First-principles data

OH on TiN(111) capped by 1 ML F in the N lattice sites of the next layer, coverage 1.08 per nm², reacted: split into O (on Ti) and HF (with F from the surface, unbound), 1 O-H bond opened by vdW-DF2 (remark: not checked against measurements; an idealized termination; other products may be lower) → reactive adsorption energy from the gas (negative if exothermic) -3.52 eV
Sn(NMe2)4 adsorbed on Ge(100)-(2×1), with one H on each dimer atom, coverage 0.78 per nm², reacted: SnC8H25N4 (with H from the surface, on Ge) by ωB97M-V//r2SCAN+rVV10 (remark: not checked against measurements; other products may be lower) → reactive adsorption energy from the gas (negative if exothermic) -1.63 eV
SiHCl3* on hexagonal La2O3(0001) hydroxylated to 10.0 OH per nm², coverage 0.83 per nm², reacted: split into SiHCl2 (on O) and Cl (on La), 1 Si-Cl bond opened by r2SCAN+rVV10 (remark: not checked against measurements; one of several forms of this termination; the surface is metastable, as it has a lower form; other products may be lower) → reactive adsorption energy from the gas (negative if exothermic) -2.82 eV
SiH2(NEt2)2 adsorbed on hydroxylated bixbyite In2O3(111), with 3.4 bridging OH per nm², coverage 0.56 per nm², reacted: split into SiC8H21N2 (on O) and H (on O), 1 Si-H bond opened by r2SCAN+rVV10 (remark: not checked against measurements; electrons probably enter the slab's conduction band, so it's sensitive to the cell and method; other products may be lower) → reactive adsorption energy from the gas (negative if exothermic) -2.32 eV
CF adsorbed on bare monoclinic ZrO2(-111), coverage 0.75 per nm², reacted: split into C (on O and Zr) and F (on Zr), 1 C-F bond opened by rev-vdW-DF2//r2SCAN+rVV10 (remark: not checked against measurements; other products may be lower) → reactive adsorption energy from the gas (negative if exothermic) -3.85 eV
HNMe2 adsorbed on AlN(0001), with OH on three in four of the top Al atoms and H2O on the rest, coverage 1.00 per nm², reacted: C2H8N (with H from the surface, unbound) by RPBE-D3//r2SCAN+rVV10 (remark: not checked against measurements; the slab has an unscreened polarization field; the surface is metastable, as it has a lower form; other products may be lower) → reactive adsorption energy from the gas (negative if exothermic) -1.06 eV
MoF6/bixbyite-Y2O3(111) (clean surface), coverage 0.52 per nm², reacted: split into MoF5 (on O and Y) and F (on Y), 1 Mo-F bond opened by r2SCAN+rVV10 (remark: not checked against measurements; other products may be lower) → reactive adsorption energy from the gas (negative if exothermic) -3.77 eV
HBr on α-cristobalite SiO2 (101) with 4.9 NH2 per square nanometre, coverage 0.61 per nm², reacted: split into Br (unbound) and H (on N), 1 Br-H bond opened by RPBE-D3//r2SCAN+rVV10 (remark: not checked against measurements; the surface is metastable, as it has a lower form; other products may be lower) → reactive adsorption energy from the gas (negative if exothermic) -0.88 eV
SiMe3Cl adsorbed on bare 4H-SiC(11-20), coverage 0.93 per nm², reacted: split into SiC2H6Cl (on C and Si) and CH3 (on Si), 1 Si-C bond opened by HSE06-D3//r2SCAN+rVV10 (remark: the same calculation in r2SCAN+rVV10 missed its lab check; other products may be lower) → reactive adsorption energy from the gas (negative if exothermic) -3.54 eV
clean GaN(10-10) with adsorbed ClF3, coverage 1.01 per nm², reacted: split into Cl (on N) and 3 × F (on Ga), 3 Cl-F bonds opened by rev-vdW-DF2//r2SCAN+rVV10 (remark: not checked against measurements) → reactive adsorption energy from the gas (negative if exothermic) -7.35 eV
acetylacetone (enol) adsorbed on bare amorphous HfO2, coverage 0.84 per nm², reacted: split into C5H7O2 (on Hf) and H (on O), 1 O-H bond opened by RPBE-D3//r2SCAN+rVV10 (remark: not checked against measurements; one small patch, and a learned potential made the glass; other products may be lower) → reactive adsorption energy from the gas (negative if exothermic) -2.01 eV
Cl2 adsorbed on the clean β-Si3N4(0001) surface, coverage 0.67 per nm², reacted: split into 2 × Cl (on Si), 1 Cl-Cl bond opened by rev-vdW-DF2//r2SCAN+rVV10 (remark: not checked against measurements; the surface is metastable, as it has a lower form; other products may be lower) → reactive adsorption energy from the gas (negative if exothermic) -3.64 eV